Calculated properties

## TlNa₃I₄ (space group Cmmm)
PBEsol results
energy of formation: -1.24 eV/atom

## Ta₂YLuO₈ (space group P2)
N12 results
remark: doubtful: it includes the strain energy of another functional's geometry
energy of formation: -3.22 eV/atom

## SnHgAg₂Se₂S₂ (space group C2)
LDA results
remark: doubtful: it includes the strain energy of another functional's geometry
energy of formation: -0.22 eV/atom

## Ga₅N₂Sb₃ (space group R3m)
PBEsol results
energy of formation: 0.18 eV/atom

## MgZn3Se4 (space group R3m)
SCAN results
remark: doubtful: it includes the strain energy of another functional's geometry
energy of formation: -0.93 eV/atom

## Nb2O5 (space group C2/m)
PBEsol results
energy of formation: -2.60 eV/atom
measured: Nb2O5 (phase not stated): formation enthalpy = -1901 kJ/mol (298 K)

## MgZn6S7 (space group R3m)
r2SCAN results
energy of formation: -1.09 eV/atom

## ordered GaGeTe₀.₅S₀.₅ (space group P2/m)
rVV10 results
energy of formation: -0.33 eV/atom

## RhPtAl2 (space group Fm-3m)
mBEEF results
energy of formation: -1.19 eV/atom

## ordered LiTa₀.₅Nb₂.₅O₈ (space group P1)
r2SCAN+D3(BJ) results
remark: doubtful: it includes the strain energy of another functional's geometry
energy of formation: -2.91 eV/atom

## lanthanum silver oxysulfide (space group Cmme)
MACE-MPA-0 (machine-learned potential) results
energy of formation: -2.07 eV/atom

## HgAg₂GeSe₃Te (space group Cm)
optB88-vdW results
remark: doubtful: it includes the strain energy of another functional's geometry
energy of formation: -0.12 eV/atom

## MgGa2SeS2Te (space group P1)
LDA results
remark: doubtful: it includes the strain energy of another functional's geometry
energy of formation: -0.77 eV/atom

## Hg₂Zn₃CdS₅Se (space group Cm)
HSE06 results
energy of formation: -0.68 eV/atom

## RbCdAs (space group P4/nmm)
PBEsol+D3 results
remark: doubtful: it includes the strain energy of another functional's geometry
energy of formation: -0.40 eV/atom

## RhNbTa₂ (space group P4/mmm)
PET-OMat-S (machine-learned potential) results
energy of formation: -0.27 eV/atom